First-principles data

Calculations on an oxygen vacancy close to the interface between amorphous SiO2 and (010) β-Ga2O3 (3.7 Å into β-Ga2O3 from interface 1, site bonded to 3 Ga) with DFT-r2SCAN (remark: one site in one model; the same calculation in HSE06 missed its lab check) yield a (+2/0) CTL referenced to the VBM of β-Ga2O3 of 2.13 eV. With DFT-HSE06, we obtain for an O vacancy with 2 N in place of 2 O beside it near the interface of amorphous Al2O3 on β-Ga2O3(-201) (1.1 Å deep, β-Ga2O3 side of interface 1) (remark: one site in one model; the defect moves or rebonds away from this site; includes a wider rearrangement of the stack; a broken-symmetry spin state; this method missed its lab check) a (+2/+1) CTL referenced to the VBM of β-Ga2O3 of 1.96 eV.